| Compound | Symmetry | Method | Result |
|---|---|---|---|
| Lu2O2Se (lutetium oxyselenide) | P63/mmc, no. 194 | r²SCAN | distance between the nearest lutetium and oxygen atoms 2.23 Å; distance between the nearest lutetium and selenium atoms 2.91 Å |
| YMnSi | P4/nmm, no. 129 | r²SCAN | distance between the nearest manganese and silicon atoms 2.55 Å; distance between the nearest yttrium and silicon atoms 2.98 Å |